DFT results

Task: estimate the GGA-PBEsol result for adsorbed Cl* on the (111) facet of Cu (space group Fm-3m, cubic) (unreconstructed, with the A step (close-packed, with a square microfacet), on the vicinal (557) surface with terraces 12.4 Å wide, one Cl per 7.6 Å of step, with Cl at the step, in an fcc hollow, bonded to 1 Cu of the step's edge and 2 Cu of the terrace) (remark: not checked against measurements; on a coarse k-mesh; may be a saddle).
Answer: energy above its best site at the step 0.23 eV

Q: What does r2SCAN+rVV10 give for Hf0.5Zr0.5O2:Gd,Ta (12.5 and 12.5 cat%, respectively) in the monoclinic P21/c phase (stress-free, one quasi-random Hf12Zr12Gd4Ta4O64 cell) (remark: not checked against measurements)?
A: The Hill bulk modulus is 157 GPa and the Hill shear modulus is 92 GPa.

Q: What does RPBE ΔSCF on r2SCAN+rVV10 geometries give for an N atom (bonded to 2 H and C; N-C 1.47 Å) of gaseous ethylenediamine (isolated molecule)?
A: The core-level N 1s binding energy (from the vacuum level, calibrated to one measured line) is 404.93 eV and the core-level N 1s binding-energy shift (relative to N bonded to 3 H in gaseous NH3) is -0.59 eV.

Task: estimate the PBEsol on HSE06 geometries result for the model's only O atom bonded to two Hf in the amorphous HfO2 in a stack of model 2 of the amorphous HfO2/amorphous SiO2 heterostructure (remark: atoms' shifts narrowly missed their lab check; one small model of the interface).
Answer: initial-state O 1s binding-energy shift (relative to the mean line inside the amorphous HfO2) -0.44 eV

Q: What does ωB97M-V/SMD//B3LYP-D4 with 12 explicit outer waters and a learned potential's vibrations give for the aqueous conversion of [Hg(C2H3N3)(H2O)5]²⁺ (octahedral, singlet, ligand bound by 1 ring N, protonated at ring N) to [Hg(C2H3N3)(H2O)4]²⁺ (square pyramidal, singlet, ligand bound by 1 ring N, protonated at ring N) (balanced by liquid water; ligand, in any protonation state: 1,2,4-triazole) (remark: not checked against measurements; unsure by about 10 kJ/mol)?
A: The standard Gibbs energy change at 25 °C is 6.0 kJ/mol.

Task: estimate the BEEF-vdW on rescaled rev-vdW-DF2 geometries result for near-surface diffusion of atomic F into the Mo(110) slab (1.8 F atoms/nm², from its most stable site on the surface to that 2.15 to 4.3 Å deep) (remark: not checked against measurements).
Answer: overall barrier (without zero-point energy) 6.18 eV

Task: estimate the harmonic transition-state theory on RPBE//rev-vdW-DF2 result for the conversion of adsorbed TiF4 and adsorbed AlI2 into adsorbed AlFI2 and adsorbed TiF3 on Al-terminated Al3Ti(110).
Answer: log10 of the forward rate constant in s⁻¹ (200 °C, per site at unit coverages) 5.9, log10 of the forward rate constant in s⁻¹ (300 °C, per site at unit coverages) 7.2, log10 of the forward rate constant in s⁻¹ (400 °C, per site at unit coverages) 8.1 and log10 of the backward rate constant in s⁻¹ (300 °C, per site at unit coverages) 10.9

Task: estimate the PBE0-D3(BJ)//ωB97X-D3(BJ) result for the gas-phase dissociative electron attachment e⁻ + mmp → CH3OCH2C(O)CH3⁻ + CH3 (parent molecule: 1-methoxy-2-methyl-2-propoxyl radical) (remark: not checked against measurements).
Answer: thermochemical threshold energy at 0 K 0.89 eV

Q: What does r²SCAN give for the (111) surface of CaF2 (space group Fm-3m) (fluorite-type structure, 15.7 Å slab, relaxed in the 1×1 cell, cut between atomic planes 1.57 Å apart, with F outermost on both sides, for the Ca atom 0.80 Å below the outermost atom)?
A: The outward displacement from the bulk site is -0.01 Å, the lateral displacement from the bulk site is 0.00 Å, the Bader charge is 1.70 e and the shortest Ca-F distance is 2.336 Å.

Task: estimate the HSE06+rVV10 on r2SCAN+rVV10 geometries result for Sc single atom on pristine 1T-phase PtSe2 monolayer, free-standing (remark: not checked against measurements; may not be converged).
Answer: barrier to pass through the sheet from its deepest site 1.59 eV

Q: What does HSE06 on r2SCAN geometries give for a Ga atom (bonded to 4 O; 3.30 Å from the defect) at interstitial H (charge -1; as a hydroxyl; nearest metals Zn at 2.4 Å, In at 2.5 Å, In at 2.6 Å, In at 2.9 Å and In at 3.1 Å) in amorphous oxide with a metal composition of In:Ga:Zn = 5:1:3 (remark: such values missed their lab check; a learned potential made the glass; it may ionize in a larger cell; metals trap two of the electrons, and in HSE06 such forms are almost never as stable as charge +1; includes a lasting rearrangement of the glass; the sign means little, as η is near 1)?
A: The quadrupole coupling C_Q of ⁷¹Ga is 16.0 MHz.

Q: What does RPBE//r2SCAN+rVV10 give for the etch step (*O)2SiF(OH) + HF(g) + NH3(g) → (*O)SiF2(OH) + *OH + NH3(g) (HF breaking the Si-O back bond, with NH3 as the proton's relay) on a-SiO2 with 4.1 OH/nm² (at a site where one Si atom starts bonded to F at 1.59, O at 1.59, O at 1.61, O at 1.63 Å, 1.45 nm² cell) (remark: not checked against measurements; one patch of a glass that a learned potential made; one site of one small amorphous model; the reference surface relaxed to a lower form; the surface is metastable, as it has a lower form)?
A: The co-adsorption energy of both molecules before reaction (negative if bound) is -0.74 eV, the reaction energy (from the separated reactants to the separated products) is 0.03 eV, the reaction energy (from the separated reactants to the separated products, at the best site found) is -0.55 eV and the reaction energy (from the separated reactants to the adsorbed products, before desorption) is -0.33 eV.